DFT results

r2SCAN on HSE06 geometries gives a pair made of Mg at the Ga position and Zn at the Ga position in β-Ga₂O₃ (C2/m) (charge 0, spin 1, on the Ga site with 4 O at a mean 1.84 Å and the Ga site with 6 O at a mean 2.00 Å, about C1 symmetry, nucleus: Ga with 4 O at 1.81 to 1.89 Å, 1.89 Å from the atom with the most spin) (remark: the ground state is unsure) a ⁶⁹Ga quadrupolar coupling constant CQ of 24.2 MHz and a net spin within the atom's Voronoi cell of -0.007 electrons.
PBEsol on HSE06 geometries gives a pair made of Li at the Ga position and Mn at the Ga position in GaN (charge -2, spin 2, about Cs symmetry, nucleus: Ga with 4 N at 1.89 to 1.96 Å, 3.15 Å from the atom with the most spin, mean of 2 alike) a ⁶⁹Ga quadrupolar coupling constant CQ of -14.4 MHz and a net spin within the atom's Voronoi cell of 0.021 electrons.
DD-PBE0 on HSE06 geometries gives Ga at the Mg position in MgO (charge 0, spin 1/2, about Oh symmetry, nucleus: Ga with 6 O at 2.16 to 2.19 Å, part of the defect and with the most spin) (remark: this charge is never the stable one) a ⁶⁹Ga quadrupolar coupling constant CQ of 0.00 MHz and a net spin within the atom's Voronoi cell of 0.398 electrons.